Computed values

formula  symmetry  case  method  remark  result
bare W(110) surface  -  HfCl4 adsorbed on a full inhibitor layer of 1,3-dimethylimidazol-2-ylidene (bound by IMe → C5H7N2* + ½ H2; 3.4 per nm²), 1.48 nm² of surface per supercell  transition-state theory on optB88-vdW//r²SCAN+rVV10  not checked against measurements; with estimated vibrations  E_a(molecular desorption, 250 °C) in the Arrhenius rate law 0.61 eV; common logarithm of k_des in s⁻¹ for the molecularly adsorbed species leaving intact at 150 °C 10.5; common logarithm of k_des in s⁻¹ for the molecularly adsorbed species leaving intact at 250 °C 11.9; common logarithm of k_des in s⁻¹ for the molecularly adsorbed species leaving intact at 350 °C 12.9
the reactant complex of the gas-phase reaction MoO2Br2 + Si(NH2)4 → MoO(OSi(NH2)3)(NH2)Br2  -  singlet; second reactant: a molecular model of an amino group; surface modeled: silicon nitride  ωB97M-V//ωB97X-D3(BJ)  not checked against measurements  ΔH(298 K) relative to separated reactants -110.1 kJ/mol
CC(O)CO on Mo(111)  -  -  rev-vdW-DF2  -  net charge of the adsorbed species by Bader analysis -2.55 e; ΔWF on adsorption, 1.2 nm² per adsorbate 0.20 eV; highest harmonic vibrational frequency of the adsorbate 1262 cm^-1
ZnTe  F-43m  slip by 1/2[1-10] on (111), in the shuffle set, under 2% tensile biaxial strain in the plane  r²SCAN  not checked against measurements  γ_us (normal and lateral relaxation) 707 mJ/m²; fractional slip displacement at the energy maximum, with lateral as well as normal relaxation 0.5
surface decomposition of CH2CH* to CH2C* + H* on the Si termination of Mo5Si3(110)  -  -  harmonic transition-state theory on optB88-vdW//rev-vdW-DF2  the same calculation in rev-vdW-DF2 missed its lab check on barriers; the barrier may be too low, as DFT didn't follow the whole path  log10 of the forward rate constant in s⁻¹ at 200 °C 5.4; log10 of the forward rate constant in s⁻¹ at 300 °C 6.8; log10 of the forward rate constant in s⁻¹ at 400 °C 7.7; 300 °C reverse rate constant per site at unit coverages, log10(k/s⁻¹) 4.5
lithium and niobium co-doped GaN, hexagonal BN-like polymorph with planarity enforced, 8.33% and 8.33% of cation sites respectively  -  zero pressure, one Ga40Li4Nb4N48 SQS  r²SCAN+rVV10  -  cell volume normalised by the number of cation sites 22.42 Å3; axial ratio c/a 1.402
O vacancy with added F near the interface of SiO2 on the polar faces of GaN  -  0.7 Å into amorphous SiO2 from interface 1 (Ga face, (0001), of GaN)  TASK  one site in one model; shallow levels aren't counted  lowest-energy charge state with the Fermi level at the GaN valence band edge 1 e; most stable defect charge when the Fermi energy is at the bottom of the GaN conduction band 0.00 e
elementary step Ta(CH3)3Cl* + Al(CH3)2Cl2* → Ta(CH3)4Cl* + Al(CH3)Cl2* on Al-terminated Al3Ta(110)  -  -  rev-vdW-DF2  this method missed its lab check; the saddle is only one stage's, and another may be higher; DFT didn't follow the whole path  transition-state energy relative to the separately adsorbed reactants 1.90 eV
AlH3(N(CH3)3) adsorbed on the Rh(111) surface  -  -  RPBE//rev-vdW-DF2  the same calculation in rev-vdW-DF2 missed its lab check  binding energy to the surface (negative if bound) -2.84 eV; formation energy w.r.t. Al(s) + CH4(g) + NH3(g) + H2(g) 0.53 eV
gaseous PCl2(NEtMe)  -  name: dichloro(ethylmethylamino)phosphine  binary-encounter-Bethe (BEB) theory on Hartree-Fock orbitals with an ωB97M-V threshold  not checked against measurements  rate coefficient for ionization by electron impact (Maxwell–Boltzmann distribution, k_BT_e = 2 eV) 4.2e-16 m³/s; rate coefficient for ionization by electron impact (Maxwell–Boltzmann distribution, k_BT_e = 3 eV) 3.5e-15 m³/s; rate coefficient for ionization by electron impact (Maxwell–Boltzmann distribution, k_BT_e = 5 eV) 2.4e-14 m³/s; rate coefficient for ionization by electron impact (Maxwell–Boltzmann distribution, k_BT_e = 10 eV) 1.3e-13 m³/s
amorphous In-Ga oxide (In:Ga = 1:5)  -  Ga atom (neighbours O at 1.80, 1.85 and 1.93 Å; H at 1.59 Å; nearest metal Ga at 2.72 Å; 1.59 Å from the defect) at an O vacancy holding one H (charge +1; as H on metal; the missing O was bonded to 3 Ga; nearest metals Ga at 1.8 Å, Ga at 2.2 Å, Ga at 2.3 Å, Ga at 2.8 Å and Ga at 3.4 Å)  HSE06 ΔSCF on r²SCAN geometries  not checked against measurements; a learned potential made the glass; without the cell's charged background, about 0.2 eV higher per unit of positive charge  Ga 2p binding energy relative to the average for gallium in the defect-free film 0.25 eV
Si–O bond-breaking reaction between H3PO4 and the borosilicate glass model anion SiF3-OB(OH)3⁻ under aqueous conditions  -  extra explicit waters: 3, etchant: 1 M, mechanism: associative  LC-ωPBE-D3(BJ)/SMD//B3LYP-D4  this method missed its lab check; the change with temperature is unreliable  log10 k (Eyring, per bond, k in s⁻¹, 80 °C, 1 M etchant) 7.9; log10 k (Eyring, per bond, k in s⁻¹, 160 °C, 1 M etchant) 6.5